| crystal | symmetry | case | functional | remark | result |
|---|---|---|---|---|---|
| tetragonal Hf2Au3Cu | P4mm | - | PBEsol | - | DOS near E_F (about ±0.2 eV) 0.476 states/eV per atom; VRH shear modulus G 39.17 GPa; Hill-averaged Young's modulus 109.1 GPa; single-crystal elastic constant C11 180.4 GPa; single-crystal elastic constant C12 173.0 GPa; single-crystal elastic constant C13 134.3 GPa |
| SnPb3GeSi | Cm | - | SevenNet-l3i5 (machine-learned potential) | - | K_0 36 GPa |
| trigonal Cu2Al3 | P-3m1 | Ag on the Al site (Ag_Al) (11-fold site), 1 in 18 | r2SCAN+SOC | doubtful: it includes the strain energy of another functional's geometry | ΔE_sub -0.06 eV |
| monoclinic CsGaSe2 | C2/c | Sn on the Ga site (Sn_Ga), 1 in 8 | PBEsol | doubtful | ΔE_sub 1.41 eV |
| orthorhombic ScOF | Fddd | neutral vacancy on the F sublattice (V_F), 48-atom cell | HSEsol | - | theoretical widest DOS gap near the Fermi level E_F 4.479 eV; theoretical HOMO-LUMO gap 1.572 eV; total magnetization of the cell 1 μB; maximum local spin moment 0.106 μB |
| hexagonal BaLaAu4 (11-20) | P6/mmm | 4.8 Å film | HISS | doubtful: it includes the strain energy of another functional's geometry | surface energy 0.81 J m⁻² |
| monoclinic Rh3Ni2CuAl6 | C2/m | Ag on the Rh site (Ag_Rh) (site 1 of 2), 1 in 9 | PET-OMAD-S (machine-learned potential) | - | ΔE_sub 2.27 eV |
| La8SnSb3Te4 | R-3m | neutral Te vacancy (site 1 of 2), 32-atom cell | r²SCAN | - | DOS near E_F (about ±0.4 eV) 0.492 states/eV per atom |